Calculated properties

transition-state theory on r2SCAN+rVV10 run on amorphous HfO2 surface with an OH density of 6.7 nm⁻², reaction HfCl4 → HfCl3* + Cl* at a full inhibitor layer of butanoic acid (bound by nPrCOOH + OH* → C4H7O2* + H2O; 5.0 per nm²), surface cell area 1.19 nm², p = 10 Pa (remark: not checked against measurements; from a constrained structure, not a true saddle; in the adsorbed product the ligand only bridges to the surface; one patch of a glass that a learned potential made; other bonds change too; the inhibitors move aside, over an unknown barrier; the top may be a constrained point on the way into the layer; the top of the way in, as none of the reaction's own was located; with estimated vibrations) finished: decadic logarithm of the reverse reaction rate constant, k in s⁻¹, at 250 °C = -1.2